Simulation summary

Calculations on the bond-breaking step MoBr4* → MoBr3* + Br* on iodine-precovered molybdenum (110), 5.3 I nm⁻² (1.12 nm² surface supercell) with RPBE//rev-vdW-DF2 (remark: the barrier may be too high, as the path starts above the reactants' lowest state; the layer rearranges into a higher form than its reference, and a lower one may exist; the barrier may be too low, as DFT didn't follow the whole path; the clean surface's value is doubtful) yield a transition-state energy relative to that on the clean surface, both referenced to the gas phase of 4.82 eV.
With r²SCAN+rVV10//rev-vdW-DF2, we obtain for the bond-breaking step N2H4* → NH2NH* + hydrogen adatom on iridium (111) with a preadsorbed NH density of 7.8 nm⁻² (1.03 nm² surface supercell) (remark: the same calculation in rev-vdW-DF2 missed its lab check on clean surfaces' barriers) a transition-state energy relative to that on the clean surface, both referenced to the gas phase of 1.16 eV.